Computed values

| Formula | Space group | Case | Functional | Remark | Result |
|---|---|---|---|---|---|
| ordered Mg₀.₆Zn₀.₃Hg₀.₁S₀.₂Te₀.₈ | Cm, #8 | - | r2SCAN | - | hole mass (harmonic mean over directions) 0.363 m_e; energy of mixing from Mg3Zn2STe4 and Mg3Hg2STe4 in the R3m structure -4.981 meV/atom |
| GaInAl₄P₄As₂ | Cm, #8 | - | r2SCAN | - | hole mass (harmonic mean over directions) 0.295 m_e; energy of mixing from In5GaP4As2 and Al5GaP4As2 in the Cm structure 5.529 meV/atom |
| aluminum vanadium oxide (AlVO₄) | Cmcm, #63 | - | revTPSS | - | hole mass (harmonic mean over directions) 1.866 m_e |
| KInP | P-1 | - | r2SCAN+D3(BJ) | - | hole mass (harmonic mean over directions) 1.006 m_e |
| Cs2CdGeS2O2 | C2 | - | PBEsol | - | hole mass (harmonic mean over directions) 1.429 m_e |
| lead fluoride (PbF₃) | Fm3̄m, #225 | - | HSE06 | - | hole mass (harmonic mean over directions) 0.808 m_e |
| MnZrSrBaO₆ | F4̄3m, #216 | - | mBJ | not the ground state; doubtful | hole mass (harmonic mean over directions) 1.387 m_e |
| Cs2KLi3Se3O12 | Imm2 | - | SCAN+rVV10 | doubtful | hole mass (harmonic mean over directions) 2.552 m_e |
| In2Al3P3As2 | Imm2 | - | PBEsol | - | hole mass (harmonic mean over directions) 0.224 m_e; shear modulus (Hill average) 36.70 GPa; Young's modulus (Hill average) 94.32 GPa; Poisson's ratio (Hill average) 0.285; Vickers hardness (empirical estimate) 5.541 GPa |
| K4TlInCl6 | C2/m | - | MS0 | doubtful | hole mass (harmonic mean over directions) 1.175 m_e |
| ordered In₀.₂₅Al₀.₂₅Ga₀.₅P₀.₅Sb₀.₅ | P1, #1 | - | r2SCAN | - | hole mass (harmonic mean over directions) 0.190 m_e; shear modulus (Hill average) 38.71 GPa; Young's modulus (Hill average) 97.00 GPa; energy of mixing from InGa3P2Sb2 and InAl3P2Sb2 in the C2 structure 1.034 meV/atom; Poisson's ratio (Hill average) 0.253; Vickers hardness (empirical estimate) 5.846 GPa |
| ordered In₀.₂₅Al₀.₅Ga₀.₂₅P₀.₅Sb₀.₅ | P1, #1 | - | PBEsol | - | hole mass (harmonic mean over directions) 0.176 m_e; shear modulus (Hill average) 34.01 GPa; Young's modulus (Hill average) 86.62 GPa; highest zone-centre vibration of the computed cell 422.9 cm⁻¹; energy of mixing from InGa3P2Sb2 and InAl3P2Sb2 in the C2 structure 2.455 meV/atom; Poisson's ratio (Hill average) 0.274 |
| ordered TlOCl₀.₅Br₀.₅ | Pmm2, #25 | - | r2SCAN+D3(BJ) | doubtful | hole mass (harmonic mean over directions) 1.707 m_e |
| In₂Al₂GaBP₆ | Cm, #8 | - | r2SCAN | - | hole mass (harmonic mean over directions) 0.335 m_e |
| Cs4H3Br | Pmmm | - | rMS-RPBEl | doubtful | hole mass (harmonic mean over directions) 1.102 m_e |
| indium sulfide (InS) | R3̄m, #166 | free-standing 2D crystal, 2L | r2SCAN+D3(BJ) | - | hole mass (harmonic mean over directions) 4.701 m_e |